Crystal, Symmetry, System, Theory, Result
ScBeAs, P-6m2, -, r2SCAN+rVV10, ΔE_f -0.86 eV atom⁻¹
Ba3CdO12Ti4, Im-3m, (211) surface plane, r2SCAN, surface energy γ 0.84 J/m2